Computed values

formula; symmetry; case; method; result
CrB2; R-3m; on the lattice of MoB2; PBEsol; minimum optical phonon frequency ω_min at the Γ point (imaginary modes negative) 202.8 cm-1
Cs2KOI; P4/mmm; -; PBEsol; formation enthalpy -1.31 eV per atom
Br6IrLiRb2; P-3m1, no. 164; (11-20) plane strained biaxially by +1.2%; HSE06; computed lowest direct bandgap 3.217 eV
Al3InPSb3; R3m, no. 160; -; PBEsol; average volume per atom 28.2 Å3/atom